We ran PET-OMAD-S (machine-learned potential) on B8P6SbAs [Amm2, orthorhombic] (uniaxially strained by -3.6% along [001]) and found that its strain-induced change in total energy is 11.36 meV per atom and its axial stress under uniaxial loading (tensile positive) is -7.896 GPa.
When CoPt2Ni3Si6 [P4mm, tetragonal] (uniaxially strained by -0.5% along [110]) is calculated with MACE-MPA-0 (machine-learned potential), the strain-induced change in total energy is 0.226 meV per atom and the axial stress under uniaxial loading (tensile positive) is -1.153 GPa.
When SrCu2O3 [Cmmm] (-1.5% uniaxial strain along [001]) is calculated with MACE-MPA-0 (machine-learned potential), the strain-induced change in total energy is 0.910 meV per atom and the axial stress under uniaxial loading (tensile positive) is -1.429 GPa.
We ran PBEsol on Fe4NiGa2 [R-3m, rhombohedral] (+1.5% biaxial (0001) strain at constant perpendicular cell length) (remark: doubtful) and found that its strain-induced change in total energy is 7.571 meV per atom.